Relaxed structures from a DFT study of interstitial O near the interface of amorphous Al2O3 on amorphous InGa3Zn2O8

They can include metastable forms and reference structures, such as a clean host or a free molecule. Learned potentials proposed many of the starting structures, and made any amorphous part.

A periodic cell (Al52Ga30In10O159Zn20), relaxed in r2SCAN:
271
Lattice="11 0 0 0 11 0 0 0 25.3497" pbc="T T T"
Ga 8.358 3.903 0.232
O 7.865 9.376 0.222
O 0.282 9.909 0.285
In 2.506 3.9 0.439
Zn 7.567 0.328 0.706
Zn 3.604 0.675 0.679
O 5.616 7.196 0.744
Ga 9.584 9.085 0.924
Ga 5.538 5.23 0.951
Ga 3.43 7.339 0.994
O 5.797 3.187 1.207
O 3.682 5.47 1.152
O 8.948 5.46 1.155
In 10.978 6.189 1.237
O 1.51 7.727 1.188
O 8.962 2.818 1.622
O 2.994 2.285 1.676
Zn 10.908 2.868 1.696
O 3.29 10.104 1.729
O 0.358 0.989 1.766
Zn 1.44 9.701 1.902
O 8.986 10.548 2.132
O 6.276 0.344 2.172
O 0.787 4.459 2.31
O 9.865 7.788 2.323
Ga 6.037 2.085 2.616
O 6.011 5.493 2.789
Zn 8.303 6.383 2.774
O 3.924 7.815 2.77
O 7.265 7.985 3.101
Ga 10.29 0.367 3.159
Zn 8.678 3.65 3.297
Ga 5.622 7.277 3.292
Ga 2.825 1.992 3.455
Ga 3.847 9.851 3.45
In 7.29 10.002 3.46
O 0.377 9.819 3.604
O 4.649 2.527 3.863
Zn 4.786 4.566 3.91
O 0.955 6.712 3.865
O 7.265 2.421 3.966
Ga 10.709 8.059 3.956
O 2.851 0.326 4.138
Ga 1.269 4.805 4.061
O 10.002 1.845 4.279
O 8.719 5.22 4.316
Zn 2.804 7.122 4.316
O 5.423 9.76 4.384
O 1.75 2.936 4.563
O 3.109 5.195 4.658
O 8.664 10.654 4.926
O 2.962 8.895 5.037
O 5.168 7.203 5.131
Zn 1.602 10.307 5.141
Ga 8.32 1.493 5.231
Ga 5.517 2.432 5.553
O 5.911 4.252 5.627
O 10.028 7.965 5.633
Zn 10.711 2.903 5.843
O 0.527 4.69 5.806
Ga 4.644 8.829 5.962
O 6.672 1.129 6.147
In 7.819 4.966 6.229
Zn 4.82 5.871 6.408
O 8.772 2.848 6.508
In 2.466 3.841 6.495
Zn 10.75 6.303 6.581
O 4.067 2.411 6.716
In 9.121 9.526 6.69
O 0.541 10.238 6.701
O 4.56 10.42 6.979
O 7.096 9.118 7.215
O 0.974 2.453 7.405
Ga 6.333 10.774 7.412
O 9.197 5.734 7.507
O 1.321 7.02 7.489
Zn 1.487 0.568 7.724
O 3.65 5.074 7.717
O 6.333 6.011 7.658
O 4.233 8.009 7.761
Ga 0.838 8.706 7.812
O 8.841 0.218 8.038
Ga 4.453 1.874 8.427
In 8.025 2.169 8.486
O 10.094 8.833 8.54
Ga 3.865 9.745 8.641
O 6.124 1.122 8.725
Zn 2.895 6.682 8.693
O 3.136 0.701 8.834
In 6.204 7.794 8.814
Ga 5.443 4.807 8.909
O 2.046 9.466 8.914
O 7.128 3.971 9.032
Ga 0.375 2.703 9.168
Zn 8.797 5.049 9.239
O 9.661 3.176 9.533
O 0.276 0.822 9.585
O 4.499 3.277 9.614
O 5.484 9.665 9.606
Ga 9.618 10.866 9.723
O 1.598 3.923 9.833
O 4.818 6.267 9.934
Ga 9.493 7.893 10.024
O 7.749 7.404 10.158
Zn 1.93 0.034 10.318
O 9.974 6.165 10.45
O 8.23 0.933 10.527
Zn 6.309 0.137 10.62
O 2.049 6.897 10.587
Ga 3.113 3.332 10.797
O 9.845 9.477 11.026
In 0.721 5.345 11.169
O 3.02 9.819 11.29
O 2.485 1.732 11.451
In 9.149 2.476 11.67
Zn 7.986 6.121 11.782
Ga 4.471 6.26 11.751
Ga 2.274 8.271 11.816
O 5.301 1.04 12.01
O 10.979 3.426 12.098
O 8.134 4.239 12.15
O 3.53 4.615 12.061
O 6.126 6.566 12.428
Zn 3.682 0.167 12.502
O 10.486 0.763 12.479
Ga 1.116 1.609 12.71
Ga 10.443 9.891 12.764
O 3.582 7.477 12.892
O 0.743 8.488 12.962
O 6.969 9.681 13.044
O 0.58 5.688 13.231
O 1.969 0.083 13.494
Ga 6.221 1.58 13.509
O 8.525 7.12 13.492
Ga 6.829 7.87 13.544
O 8.144 1.947 13.692
O 6.004 3.419 13.692
Zn 4.213 4.064 13.774
Al 7.749 3.98 13.868
Al 0.132 4.092 13.852
O 1.328 2.776 14.043
O 6.324 10.591 13.987
Al 0.689 7.148 14.182
O 9.709 10.139 14.447
O 9.494 4.101 14.557
Al 3.748 7.515 14.736
Ga 9.343 0.963 14.836
O 7.318 5.359 14.991
O 4.181 5.697 14.957
O 2.098 6.838 15.145
O 5.756 7.632 15.078
O 3.394 9.31 15.077
Al 2.05 10.507 15.142
Al 8.801 6.519 15.285
O 10.431 7.344 15.342
O 5.516 1.453 15.358
O 3.261 3.462 15.528
Al 6.438 0.017 15.736
Al 1.509 2.547 15.817
O 0.789 4.339 15.787
Al 2.501 5.18 15.797
Al 5.753 5.826 15.76
O 10.531 1.977 15.901
Al 9.97 8.994 15.909
O 8.29 8.236 15.995
O 0.693 9.712 16.02
O 2.314 0.983 16.058
O 8.107 0.359 16.156
Al 4.746 2.793 16.29
Al 9.862 3.715 16.361
O 5.721 9.744 16.618
O 5.715 4.21 16.673
Al 4.051 9.298 16.745
O 9.066 5.33 16.835
Al 6.699 8.23 16.754
O 8.139 2.972 16.908
O 4.034 7.587 16.975
Al 7.398 4.584 17.238
O 6.657 6.457 17.237
Al 8.041 1.38 17.62
O 2.583 5.325 17.554
O 2.933 10.205 17.64
O 4.293 2.006 17.757
O 1.592 2.623 17.757
Al 1.164 9.662 17.758
Al 2.719 1.038 17.933
Al 2.883 6.973 18.144
O 10.261 9.19 18.124
O 10.391 3.552 18.179
O 1.452 7.996 18.222
O 6.561 0.685 18.305
Al 1.264 4.378 18.375
Al 0.005 1.885 18.546
O 6.999 8.604 18.483
O 0.973 0.27 18.566
O 9.438 0.937 18.582
O 0.218 5.781 18.647
Al 9.536 5.125 18.942
Al 7.345 6.879 18.942
O 7.614 4.837 19.024
Al 10.818 7.493 18.967
O 9.084 6.923 19.126
Al 5.16 1.603 19.263
Al 6.456 10.102 19.392
Al 9.539 10.317 19.361
O 4.805 9.374 19.638
O 3.42 0.936 19.723
O 3.539 6.809 19.756
O 6.062 2.938 20.141
O 1.994 4.261 20.072
O 6.058 6.476 20.103
O 0.573 1.947 20.249
O 8.041 10.176 20.241
Al 1.097 0.195 20.469
Al 6.258 4.729 20.495
O 5.783 0.497 20.624
Al 4.996 7.854 20.627
O 2.173 9.746 20.589
O 9.864 4.726 20.668
O 0.258 7.548 20.692
Al 3.848 10.461 20.692
Al 3.036 5.52 20.825
O 10.539 10.377 20.777
Al 1.409 3.059 21.262
O 4.464 4.631 21.393
Al 6.661 1.838 21.494
Al 0.114 5.864 21.517
Al 1.802 8.172 21.534
O 6.336 8.634 21.597
O 1.877 6.272 21.917
O 3.681 8.214 21.876
Al 7.702 9.608 21.891
O 8.344 2.363 21.973
O 7.279 4.897 22.021
Al 8.966 4.231 22.142
O 1.114 0.44 22.27
O 2.785 2.481 22.273
O 0.489 3.995 22.398
O 4.002 10.935 22.494
Al 10.725 10.211 22.588
Al 4.225 3.432 22.677
O 9.189 9.083 22.714
O 9.863 6.053 22.768
O 7.19 0.129 22.854
O 5.71 2.484 22.854
O 0.91 8.86 23.043
Al 2.581 0.85 23.053
Al 6.657 5.777 23.438
O 5.083 6.406 23.443
Al 8.539 1.387 23.467
Al 9.322 7.496 23.543
Al 4.289 7.925 23.481
Al 5.465 10.812 23.53
O 10.038 0.498 23.879
O 9.321 3.776 23.947
O 7.654 7.126 24.039
Al 0.087 3.984 24.075
O 5.459 9.152 24.151
O 4.109 3.51 24.441
O 2.959 8.028 24.635
O 2.157 0.571 24.705
Al 5.761 2.608 24.772
O 6.694 4.59 24.825
Al 1.13 8.406 24.782
O 5.173 0.877 24.902
O 7.589 1.929 24.873
O 0.974 5.183 24.996
O 10.34 7.717 24.986
O 0.557 2.613 25.096
Al 6.65 8.2 25.072
Al 0.45 0.765 25.24

A periodic cell (Al52Ga30In10O159Zn20), relaxed in r2SCAN:
271
Lattice="11 0 0 0 11 0 0 0 25.3497" pbc="T T T"
Ga 8.359 3.908 0.233
O 7.862 9.377 0.219
O 0.278 9.903 0.28
In 2.504 3.898 0.441
Zn 7.564 0.332 0.719
Zn 3.605 0.671 0.687
O 5.601 7.192 0.729
Ga 9.579 9.089 0.924
Ga 5.534 5.233 0.961
Ga 3.429 7.338 1.002
O 5.786 3.192 1.21
O 3.676 5.466 1.158
O 8.944 5.463 1.161
O 1.507 7.725 1.193
In 10.978 6.187 1.252
O 8.97 2.821 1.613
O 2.988 2.283 1.675
Zn 10.913 2.86 1.701
O 3.286 10.092 1.721
O 0.352 0.981 1.766
Zn 1.433 9.704 1.901
O 8.973 10.553 2.129
O 6.261 0.349 2.178
O 0.788 4.452 2.313
O 9.853 7.794 2.318
Ga 6.027 2.092 2.621
O 5.997 5.506 2.799
Zn 8.291 6.402 2.77
O 3.914 7.809 2.779
O 7.244 7.994 3.099
Ga 10.275 0.368 3.163
Zn 8.681 3.677 3.277
Ga 5.607 7.284 3.329
Ga 3.833 9.848 3.447
Ga 2.812 2.001 3.455
In 7.271 10.008 3.467
O 0.367 9.822 3.594
O 0.934 6.706 3.848
O 4.635 2.535 3.864
O 7.271 2.453 3.936
Zn 4.761 4.572 3.9
Ga 10.697 8.063 3.952
O 2.848 0.332 4.124
Ga 1.255 4.802 4.069
O 10.002 1.859 4.271
O 8.709 5.239 4.307
Zn 2.775 7.127 4.321
O 5.402 9.75 4.388
O 1.744 2.939 4.572
O 3.094 5.203 4.673
O 8.658 10.678 4.908
O 2.929 8.904 5.031
Zn 1.585 10.342 5.13
Ga 8.302 1.518 5.201
O 5.138 7.211 5.157
Ga 5.476 2.449 5.563
O 5.89 4.259 5.615
O 10.006 7.979 5.617
O 0.509 4.693 5.812
Zn 10.697 2.9 5.853
Ga 4.596 8.838 5.971
O 6.638 1.133 6.088
In 7.797 4.982 6.214
Zn 4.785 5.851 6.408
O 8.746 2.858 6.487
In 2.435 3.857 6.52
Zn 10.728 6.318 6.584
O 4.043 2.436 6.74
In 9.111 9.562 6.677
O 0.508 10.284 6.67
O 4.509 10.439 6.973
O 7.071 9.167 7.182
O 0.959 2.454 7.42
O 1.341 7.041 7.424
Ga 6.283 10.808 7.362
O 9.19 5.705 7.491
O 6.298 6.01 7.641
Ga 0.828 8.721 7.744
Zn 1.481 0.564 7.759
O 3.629 5.084 7.75
O 4.19 8.035 7.783
O 8.871 0.259 8.043
O 10.086 8.778 8.434
Ga 4.434 1.923 8.459
In 8.037 2.221 8.467
O 6.122 1.165 8.678
Zn 2.853 6.689 8.703
Ga 3.835 9.782 8.657
In 6.171 7.822 8.761
O 1.991 9.566 8.838
O 3.144 0.735 8.886
Ga 5.428 4.832 8.938
O 7.106 3.992 9.053
Ga 0.371 2.77 9.178
Zn 8.714 5.168 9.262
O 9.649 3.239 9.517
O 5.474 9.694 9.592
O 0.26 0.911 9.674
O 4.492 3.297 9.671
Ga 9.615 10.955 9.736
O 1.602 3.981 9.823
O 4.85 6.3 9.972
O 7.77 7.313 9.954
Ga 9.486 7.931 9.952
Zn 1.893 0.062 10.347
Zn 6.324 0.199 10.516
O 8.219 0.993 10.527
O 9.975 6.232 10.469
O 1.994 6.936 10.565
Ga 3.069 3.373 10.827
O 9.941 9.53 10.917
In 0.697 5.4 11.211
O 2.956 9.782 11.26
O 2.461 1.756 11.502
In 9.186 2.571 11.626
Ga 4.551 6.338 11.791
Zn 7.99 6.295 11.793
Ga 2.188 8.26 11.845
O 5.317 0.864 12.026
O -0.001 3.543 12.059
O 8.156 4.368 12.125
O 3.539 4.693 12.05
Zn 3.655 0.097 12.487
O 6.181 6.838 12.461
O 8.567 8.046 12.747
O 10.317 1.039 12.775
Ga 1.091 1.547 12.775
Ga 9.945 9.255 12.795
O 3.546 7.49 12.902
O 0.668 8.376 13.001
O 0.528 5.69 13.328
Ga 6.15 1.653 13.408
O 1.995 0.059 13.506
O 8.003 1.963 13.586
O 5.925 3.46 13.609
Ga 6.878 8.18 13.592
Al 7.769 3.857 13.767
Al 0.103 4.063 13.84
Zn 4.123 4.082 13.76
O 6.623 9.987 13.873
O 1.352 2.799 14.037
Al 0.681 7.12 14.292
O 9.775 10.085 14.434
O 8.082 6.318 14.457
Ga 9.465 0.968 14.576
O 9.477 3.869 14.557
Al 3.754 7.517 14.722
O 7.184 5.225 14.83
O 4.171 5.707 14.973
O 5.791 7.606 15.132
O 3.413 9.288 15.109
O 5.536 1.314 15.182
O 2.113 6.845 15.223
Al 2.082 10.508 15.155
Al 6.532 10.822 15.389
O 3.301 3.443 15.518
O 10.449 7.442 15.484
Al 1.519 2.523 15.812
O 0.809 4.316 15.839
Al 2.515 5.158 15.821
Al 5.731 5.845 15.78
O 10.596 1.891 15.909
O 8.128 0.371 15.958
Al 8.926 6.706 15.988
Al 10.031 9.16 15.986
O 2.388 0.987 16.05
O 0.745 9.772 16.083
Al 4.804 2.696 16.183
O 8.361 8.41 16.23
Al 9.861 3.562 16.352
O 5.762 4.17 16.601
O 5.775 9.807 16.584
Al 6.664 8.262 16.774
Al 4.12 9.315 16.757
O 8.143 2.887 16.939
O 9.074 5.186 16.889
O 6.858 6.415 17.136
O 4.168 7.6 17.069
Al 7.386 4.444 17.323
Al 8.06 1.234 17.503
O 2.645 5.311 17.574
O 4.397 1.957 17.691
O 2.992 10.204 17.659
O 1.641 2.601 17.765
Al 1.244 9.655 17.807
Al 2.785 1.041 17.925
O 10.406 3.49 18.186
Al 2.953 6.961 18.161
O 1.514 7.97 18.221
O 10.333 9.172 18.161
O 6.636 0.631 18.353
Al 1.298 4.35 18.353
O 9.466 0.849 18.507
Al 0.029 1.832 18.527
O 6.918 8.53 18.518
O 1.028 0.259 18.592
O 0.233 5.748 18.593
Al 9.574 5.064 18.94
Al 10.873 7.465 18.95
Al 7.357 6.838 18.956
O 9.111 6.889 19.005
O 7.615 4.812 19.056
Al 5.233 1.571 19.23
Al 6.469 10.076 19.409
Al 9.56 10.284 19.373
O 3.489 0.958 19.695
O 4.811 9.37 19.671
O 3.55 6.796 19.791
O 6.073 2.925 20.14
O 1.984 4.261 20.079
O 6.05 6.44 20.089
O 8.061 10.098 20.241
O 0.564 1.932 20.251
Al 1.091 0.188 20.488
Al 6.236 4.705 20.531
O 5.811 0.477 20.642
Al 5.003 7.842 20.641
O 2.188 9.758 20.593
O 9.87 4.733 20.67
O 0.278 7.518 20.677
Al 3.868 10.486 20.692
Al 3.033 5.505 20.846
O 10.542 10.365 20.796
Al 1.397 3.05 21.26
O 4.463 4.608 21.399
Al 6.668 1.83 21.497
Al 0.128 5.851 21.539
Al 1.819 8.17 21.543
O 6.356 8.584 21.613
O 1.883 6.263 21.942
O 3.683 8.21 21.889
Al 7.706 9.582 21.905
O 8.348 2.357 21.982
O 7.279 4.891 22.032
Al 8.969 4.229 22.151
O 1.111 0.433 22.284
O 2.773 2.472 22.272
O 0.481 3.992 22.4
O 4.006 10.942 22.497
Al 10.725 10.201 22.606
Al 4.22 3.409 22.681
O 9.196 9.07 22.728
O 9.858 6.051 22.766
O 7.198 0.11 22.863
O 5.712 2.473 22.855
O 0.913 8.849 23.043
Al 2.579 0.844 23.064
Al 6.654 5.774 23.449
O 5.079 6.393 23.43
Al 8.534 1.372 23.474
Al 4.289 7.914 23.491
Al 5.467 10.812 23.537
Al 9.32 7.485 23.558
O 10.036 0.491 23.886
O 9.321 3.782 23.951
Al 0.087 3.977 24.083
O 7.652 7.119 24.052
O 5.457 9.148 24.15
O 4.104 3.498 24.44
O 2.957 8.018 24.64
O 2.158 0.562 24.714
Al 5.76 2.607 24.779
O 6.691 4.586 24.831
Al 1.13 8.395 24.787
O 5.174 0.875 24.908
O 7.585 1.926 24.875
O 0.969 5.179 25
O 10.342 7.708 24.992
O 0.56 2.605 25.094
Al 6.647 8.201 25.078
Al 0.449 0.759 25.245

A periodic cell (Al52Ga30In10O159Zn20), relaxed in r2SCAN:
271
Lattice="11 0 0 0 11 0 0 0 25.3497" pbc="T T T"
Ga 8.359 3.896 0.229
O 7.859 9.37 0.225
O 0.277 9.9 0.283
In 2.508 3.895 0.438
Zn 7.551 0.321 0.712
Zn 3.596 0.67 0.679
O 5.614 7.192 0.754
Ga 9.579 9.083 0.923
Ga 5.537 5.229 0.961
Ga 3.427 7.335 1.004
O 5.785 3.186 1.21
O 3.679 5.465 1.158
O 8.944 5.455 1.159
In 10.975 6.183 1.241
O 1.506 7.721 1.193
O 8.969 2.814 1.617
O 2.985 2.281 1.68
Zn 10.916 2.86 1.694
O 3.288 10.097 1.731
O 0.354 0.979 1.76
Zn 1.437 9.699 1.899
O 8.977 10.544 2.135
O 6.268 0.346 2.187
O 0.78 4.455 2.321
O 9.859 7.788 2.323
Ga 6.032 2.091 2.623
O 6 5.496 2.804
Zn 8.296 6.394 2.767
O 3.915 7.81 2.784
O 7.255 7.984 3.123
Ga 10.284 0.366 3.155
Zn 8.682 3.67 3.278
Ga 5.612 7.277 3.321
Ga 2.818 1.999 3.461
Ga 3.842 9.849 3.455
In 7.28 10.002 3.47
O 0.375 9.821 3.6
O 4.642 2.536 3.87
Zn 4.769 4.574 3.918
O 0.945 6.708 3.871
O 7.269 2.447 3.955
Ga 10.705 8.061 3.955
O 2.857 0.332 4.138
Ga 1.258 4.802 4.074
O 10.009 1.844 4.277
O 8.72 5.232 4.306
Zn 2.789 7.124 4.333
O 5.412 9.751 4.398
O 1.746 2.935 4.579
O 3.098 5.197 4.684
O 8.655 10.667 4.926
O 2.944 8.901 5.049
Zn 1.593 10.331 5.134
Ga 8.317 1.51 5.211
O 5.144 7.203 5.159
Ga 5.501 2.447 5.561
O 5.901 4.263 5.634
O 10.033 7.986 5.634
O 0.523 4.691 5.824
Zn 10.724 2.89 5.852
Ga 4.615 8.832 5.98
O 6.658 1.136 6.118
In 7.815 4.977 6.213
Zn 4.812 5.865 6.439
O 8.77 2.857 6.493
In 2.456 3.865 6.523
Zn 10.749 6.319 6.586
O 4.058 2.435 6.734
In 9.126 9.553 6.689
O 0.542 10.283 6.696
O 4.541 10.423 6.995
O 7.101 9.148 7.225
O 0.983 2.458 7.438
Ga 6.315 10.795 7.384
O 9.191 5.736 7.485
O 1.336 7.048 7.461
O 6.329 6.013 7.671
Zn 1.519 0.573 7.754
O 3.642 5.092 7.768
O 4.229 8.02 7.808
Ga 0.844 8.733 7.78
O 8.877 0.254 8.041
Ga 4.453 1.913 8.446
In 8.053 2.2 8.466
O 10.105 8.84 8.502
O 6.135 1.155 8.697
Zn 2.87 6.704 8.711
Ga 3.871 9.76 8.679
In 6.219 7.81 8.814
O 3.163 0.725 8.881
O 2.033 9.525 8.887
Ga 5.467 4.822 8.955
O 7.146 3.981 9.056
Ga 0.39 2.724 9.204
Zn 8.808 5.094 9.239
O 9.67 3.199 9.533
O 5.506 9.688 9.625
O 0.283 0.861 9.669
O 4.516 3.288 9.66
Ga 9.634 10.896 9.724
O 1.617 3.936 9.872
O 4.931 6.285 10.009
Ga 9.546 7.902 10
O 7.81 7.348 10.08
Zn 1.939 0.043 10.352
O 10.078 6.186 10.351
Zn 6.313 0.222 10.548
O 8.234 0.953 10.533
O 2.089 6.922 10.605
Ga 3.12 3.343 10.845
O 9.896 9.504 10.979
In 0.745 5.37 11.196
O 3.037 9.801 11.284
O 2.476 1.739 11.508
In 9.135 2.513 11.661
Zn 7.863 6.18 11.736
Ga 4.533 6.363 11.807
Ga 2.245 8.285 11.868
O 5.341 0.988 12.042
O 10.962 3.406 12.11
O 8.11 4.307 12.111
O 3.597 4.673 12.053
O 6.183 6.962 12.436
Zn 3.691 0.15 12.52
O 10.35 0.729 12.719
Ga 1.059 1.515 12.747
O 3.571 7.501 12.948
Ga 10.171 9.656 12.855
O 0.693 8.43 12.987
O 8.569 8.293 13.115
O 0.691 5.631 13.264
O 8.989 6.882 13.321
Ga 6.218 1.73 13.441
O 1.992 0.038 13.49
Ga 6.692 8.335 13.585
O 8.1 2.019 13.652
O 5.989 3.539 13.676
Al 7.779 4.033 13.835
Zn 4.148 4.09 13.78
O 6.535 10.132 13.834
Al 0.164 4.055 13.862
O 1.343 2.728 14.036
Al 0.693 7.103 14.219
O 9.515 4.109 14.559
O 9.789 10.11 14.612
Ga 9.408 0.945 14.728
Al 3.757 7.518 14.808
O 7.383 5.472 14.86
O 4.205 5.702 14.982
O 5.772 7.63 15.101
O 3.449 9.329 15.088
Al 2.067 10.476 15.139
O 5.503 1.357 15.173
O 2.112 6.831 15.189
Al 8.868 6.462 15.382
O 10.48 7.295 15.441
Al 6.46 10.864 15.417
O 3.293 3.438 15.509
Al 5.828 5.806 15.688
Al 1.52 2.522 15.81
O 0.827 4.313 15.789
Al 2.525 5.165 15.812
O 10.539 1.967 15.88
O 8.04 0.399 16.001
O 8.31 8.153 15.98
Al 10.026 8.953 16.031
O 2.328 0.959 16.053
O 0.785 9.639 16.056
Al 4.801 2.721 16.194
Al 9.847 3.654 16.368
O 5.794 4.146 16.55
O 5.788 9.771 16.58
Al 6.707 8.2 16.734
Al 4.118 9.335 16.753
O 8.151 2.934 16.931
O 9.046 5.27 16.852
O 4.043 7.62 16.982
O 6.661 6.399 17.227
Al 7.387 4.518 17.3
Al 8.026 1.294 17.525
O 2.611 5.311 17.567
O 4.364 1.966 17.686
O 2.996 10.212 17.67
O 1.617 2.599 17.752
Al 1.25 9.644 17.773
Al 2.761 1.04 17.917
Al 2.91 6.968 18.147
O 10.249 9.148 18.072
O 10.407 3.519 18.177
O 1.475 7.983 18.266
O 6.602 0.664 18.351
Al 1.278 4.355 18.365
O 9.445 0.869 18.497
Al 0.009 1.843 18.523
O 7 8.571 18.462
O 0.992 0.24 18.565
O 0.221 5.755 18.624
Al 9.548 5.093 18.947
Al 7.346 6.852 18.935
Al 10.831 7.462 18.962
O 7.616 4.808 19.055
O 9.09 6.893 19.112
Al 5.202 1.589 19.232
Al 9.539 10.281 19.332
Al 6.473 10.085 19.369
O 4.828 9.36 19.646
O 3.46 0.961 19.691
O 3.554 6.793 19.762
O 6.058 2.929 20.143
O 1.992 4.247 20.071
O 6.064 6.461 20.105
O 0.566 1.924 20.235
O 8.048 10.131 20.234
Al 1.093 0.174 20.462
Al 6.25 4.716 20.516
O 5.775 0.479 20.636
Al 5.002 7.842 20.638
O 2.205 9.757 20.59
O 9.873 4.711 20.673
O 0.265 7.531 20.687
Al 3.887 10.492 20.678
Al 3.036 5.505 20.826
O 10.543 10.34 20.75
Al 1.399 3.04 21.252
O 4.463 4.619 21.402
Al 6.654 1.826 21.494
Al 0.12 5.851 21.526
Al 1.816 8.166 21.53
O 6.338 8.6 21.625
O 1.879 6.258 21.918
O 3.681 8.188 21.883
Al 7.697 9.588 21.89
O 8.338 2.35 21.976
O 7.278 4.887 22.033
Al 8.964 4.218 22.145
O 1.098 0.426 22.262
O 2.777 2.459 22.264
O 0.493 3.98 22.399
O 4.001 10.927 22.496
Al 10.719 10.191 22.576
Al 4.216 3.41 22.675
O 9.19 9.069 22.711
O 9.863 6.043 22.769
O 7.188 0.111 22.857
O 5.706 2.47 22.857
Al 2.569 0.83 23.046
O 0.911 8.849 23.038
Al 6.656 5.769 23.448
Al 8.53 1.367 23.467
O 5.082 6.393 23.463
Al 9.321 7.484 23.545
Al 4.287 7.912 23.488
Al 5.461 10.803 23.535
O 10.033 0.483 23.874
O 9.321 3.771 23.947
O 7.655 7.116 24.049
Al 0.088 3.972 24.075
O 5.451 9.144 24.16
O 4.101 3.494 24.438
O 2.956 8.018 24.641
O 2.151 0.556 24.701
Al 5.757 2.601 24.775
O 6.693 4.581 24.833
Al 1.128 8.397 24.781
O 5.175 0.867 24.911
O 7.585 1.92 24.875
O 0.97 5.172 25.001
O 10.339 7.708 24.987
O 0.556 2.601 25.093
Al 6.646 8.192 25.075
Al 0.443 0.754 25.234
